Simulation summary

| formula | symmetry | system | method | remark | result | measured |
|---|---|---|---|---|---|---|
| Cd4S2SeTe | P3m1 | shear strain of +1.2% between the [0001] and [1-100] directions | Stillinger-Weber (force field) | - | strain energy E_s 0.360 meV/atom; shear stress σ_s 0.346 GPa | - |
| WSnSe4 | P-6m2 | - | LDA | doubtful: it includes the strain energy of another functional's geometry | ΔE_f -0.22 eV/atom | - |
| TiTaWSi6 | P2 | - | SevenNet-l3i5 (machine-learned potential) | - | lowest Γ-point phonon frequency excluding acoustic modes (imaginary reported as negative) 94.56 cm^-1 | - |
| zinc-blende copper(I) chloride | F-43m | +2% axial strain in the [001] direction | PBE+D4 | - | calculated smallest direct gap 0.520 eV | unstrained CuCl (zincblende, F-43m): band gap = 3.4 eV |
| Ga4Al2P5As | Cm | +2% biaxial strain in the (001) plane | r²SCAN | - | harmonic mean of the directional hole effective masses 0.314 m_e | - |
| klockmannite copper(II) selenide | P6_3/mmc | - | r²SCAN | - | ΔE_f -0.19 eV/atom | formation enthalpy = -39.5 kJ/mol (α, 298.15 K, direct synthesis calorimetry) |
| Ba2P | R-3m | - | LDA | - | V/N 43.3 Å³/atom | - |
| Ga5AlN6 | Cm | (001) in-plane biaxial strain of +1.6% | PBEsol | - | V/N 11.4 Å³/atom | - |
| Fe6Co5Ni | Cmmm | (100) in-plane biaxial strain of -1% | PBE | - | distance from Ni to its farthest first-shell neighbor 2.470 Å; relative change in the (100) interplanar spacing 1.402 % | - |
| Mn2OSe | P-4m2 | (001) in-plane biaxial strain of +2%, no out-of-plane cell relaxation | PET-OMat-S (machine-learned potential) | - | strain energy E_s 11.87 meV/atom; half-trace of the in-plane stress tensor (compression negative) 3.533 GPa | - |
| WMo | Cmmm | +1% axial strain in the [001] direction | PBEsol | - | a-axis length 3.136 Å; lattice parameter b 4.424 Å; lattice constant c 4.498 Å; ρ 14.89 g/cm^3; mean NN distance 2.711 Å; minimum distance from W to its nearest neighbors 2.711 Å | - |
| bismuth oxytelluride | I4/mmm | - | CHGNet 0.3.0 (machine-learned potential) | - | V/N 21.0 Å³/atom | - |
| FeCoNi | P3m1 | -1% axial strain in the [0001] direction | PBEsol | - | density of electronic states g(E) within roughly 0.2 eV on either side of the Fermi level 1.281 states/eV per atom; average v_F 2.367 10⁵ m/s; spin polarisation in the vicinity of the Fermi level -60.94 %; largest local magnetic moment (spin contribution) 2.339 μ_B; strain energy E_s 1.362 meV/atom; uniaxial stress σ (positive in tension) -3.380 GPa | - |
| wurtzite cadmium selenide | P6_3mc | -1% axial strain in the [0001] direction | PET-OMat-S+D3(BJ) (machine-learned potential) | - | strain energy E_s 0.506 meV/atom; uniaxial stress σ (positive in tension) -0.561 GPa | - |
| ZrCoBi | F-43m | - | GLLB-SC | - | harmonic mean of the directional hole effective masses 0.415 m_e | - |
| alpha-quartz silica | P3_221 | at p = 8 GPa | PBEsol | - | relative volume variation -14.96 % | - |
| CaCNSb | R3m | at p = 1.5 GPa | MACE-MPA-0 (machine-learned potential) | without LO-TO splitting | ω_max(Γ) 1776 cm^-1 | - |
| high-temperature clinoenstatite (magnesium metasilicate) | C2/c | - | HSE06@PBE | - | calculated smallest direct gap 6.489 eV | MgSiO3 (enstatite, Pbca): band gap = 8.8 eV (300 K, normal-incidence specular reflectance) |
| zirconium dioxide | P4_2/nmc | (001) in-plane biaxial strain of -1.5% | PBE | - | a-axis length 3.568 Å; lattice constant c 5.317 Å; ρ 6.044 g/cm^3; mean NN distance 2.065 Å; minimum distance from Zr to its nearest neighbors 2.065 Å; distance from Zr to its farthest first-shell neighbor 2.065 Å | unstrained ZrO2 (tetragonal, P42/nmc): a = 5.11 Å (face-centred fluorite-type cell), density = 6.1 g/cm³ (high-temperature form) |
| FePtNi6 | P4/mmm | (001) in-plane biaxial strain of -3% | WC | - | magnetization M 0.81 μB per atom | - |
| Nb2AsP | Cc | - | PBEsol | - | ΔE_f -0.92 eV/atom | - |
| Li2CdSiS4 | I-4 | - | PBE | - | bulk modulus B_0 40 GPa | - |
| HfTa2NbN4 | P-6m2 | ordering with P-6m2 symmetry, 20% of pairs unlike | PBEsol | - | ρ 13.45 g/cm^3; mean NN distance 2.196 Å; a-axis length 2.982 Å; lattice constant c 22.11 Å | - |
| GeZnSSe | Amm2 | - | PBE | - | density of electronic states g(E) within roughly 0.2 eV on either side of the Fermi level 0.302 states/eV per atom; average v_F 4.701 10⁵ m/s | - |